formula & symmetry & system & functional & remark & substitutional energy [eV] \\
\hline
CaInNi5 & #12 & silver at the nickel position (6-fold site), 1/30 substitution & r²SCAN & - & 0.48 \\
ordered Ga0.8Al0.2As & #119 & tellurium at the arsenic position (site 1 of 3), 1/15 substitution & PBEsol+D3(BJ) & doubtful: it includes the strain energy of another functional's geometry & 1.11 \\
Mn3Ni8Sc & #156 & copper at the manganese position (next to 3 Mn, 12 Ni and 1 Sc), 1/9 substitution & r²SCAN & - & 0.76 \\
As2MgPd7Sb2 & #12 & lead at the arsenic position, 1/8 substitution & GGA-PBEsol & doubtful & 0.88 \\
Hg2MgS8Zn5 & #156 & gallium at the zinc position (site 4 of 5), 1/15 substitution & GGA-PBEsol & - & 1.13 \\
filled skutterudite BaRu4Sb12 & - & platinum at the ruthenium position, 1/8 substitution & HSE & doubtful: it includes the strain energy of another functional's geometry & -1.65 \\
CuPZr2 & #38 & palladium at the copper position, 1/7 substitution & MACE-MPA-0 (machine-learned potential) & - & -0.49 \\
Al3CTa5 & #162 & zinc at the aluminum position, 1/18 substitution & r²SCAN & - & 0.66 \\
CuPN2 & I-42d & Re substituting for P, 1 in 10 & HSE & doubtful: two programs disagree under PBEsol & 3.20 \\
NbS & P-3m1 & B substituting for S, 1 in 18 & r2SCAN+rVV10 & doubtful & 1.37 \\
GeBi4Se7 & P-3m1 & Te substituting for Se (site 1 of 4), 1 in 21 & LAK & doubtful: it includes the strain energy of another functional's geometry & 0.66 \\
BiCu3Sn2 & #194 & antimony at the tin position, 1/12 substitution & SG4 & doubtful: it includes the strain energy of another functional's geometry & 0.10 \\